Calculated properties

An interstitial Ga atom (Ga_i) in Mn5Si3-type Si3Zr5 (P6_3/mcm, No. 193) was studied in r2SCAN (remark: with one Si atom pushed out of its site, with the framework broken), where its Ga–host binding energy for a single guest atom equals 0.01 eV.
Within r2SCAN, Cl2Li4O (I4/mmm, No. 139) is found to have a mean atomic volume of 13 A^3/atom.